Simulation summary

harmonic transition-state theory on RPBE//rev-vdW-DF2 predicts that the reaction CH3C(O)NCH* → CH3C(O)NC* + H* on Ru(10-15) has a log10 of the forward rate constant in s⁻¹ at 200 °C of 9.8, a log10 of the forward rate constant in s⁻¹ at 300 °C of 10.5, a log10 of the forward rate constant in s⁻¹ at 400 °C of 10.9 and a log10(k$_{rev}$/s⁻¹) at 300 °C, per site at unit coverages of 6.7.